- gas-phase reaction HfI(OMe)3 → Hf(OMe)3 + I: a collision-limit estimate on CCSD(T)//PBE0-D3(BJ) (remark: not checked against measurements) log10 of the upper limit to the high-pressure-limit rate constant (s⁻¹) at 200 °C -23.0, log10 of the upper limit to the high-pressure-limit rate constant (s⁻¹) at 300 °C -15.7, log10 of the upper limit to the high-pressure-limit rate constant (s⁻¹) at 400 °C -10.6